GaTlF6 [R-3, #148] / DD-r2SCANH with spin-orbit coupling / smallest vertical gap relative to the band gap Eg, both from DD-r2SCANH: 0.01 eV